With SevenNet-l3i5 (machine-learned potential), we obtain for the hafnium titanium tin oxide Hf2TiSnO8 in Immm, orthorhombic (ε_[010] = +1.5%, uniaxial) an elastic strain energy of 2.601 meV atom⁻¹ and a uniaxial stress (tension positive) of 4.545 GPa.